Ru at the fcc Ir Σ7 (321)[-111] symmetric tilt GB, 1 solute atom per 0.83 nm²
functional: DFT (r2SCAN)
remark: not checked against measurements
free-surface segregation energy from a substitutional site in bulk Ir (negative if bound) (solute at its most stable site on either fracture surface): -0.08 eV